Simulation summary

According to r2SCAN, Ca4AuSb3 (P63/mmc) has an enthalpy of formation of -0.98 eV/atom.
At the r2SCAN level, RuZrO4 (#14) shows a V/N of 11.1 Å3/atom.
At the r2SCAN level, CoV2C2 (#139) shows a B_0 of 240 GPa.
According to r2SCAN+rVV10, In2TeS5 (#8) has a V/N of 24.2 Å3/atom.
At the r2SCAN level, MnTa8B18 (#166) shows a magnetic moment of 0.00 Bohr magnetons per atom.
At the PBEsol level, CoY2N2 (#139) shows an enthalpy of formation of -1.34 eV/atom.
According to AMSET (on r2SCAN's bands), AlGaZnAs2S (#31) (light: 638, lifetime: 1, gap: HSE06, bands: semilocal) has a μ_e in the photovoltaic cell of 1011.9 cm²/(V s) and a μ_p in the cell of 234.1 cm²/(V s).
According to r2SCAN, Sc2MgS4 (#63) has an enthalpy of formation of -1.98 eV/atom.